DFT results

Task: estimate the DFT-r2SCAN result for the (11-21) surface of Ca10V6O25 [P-6].
Answer: surface energy 0.80 J m-2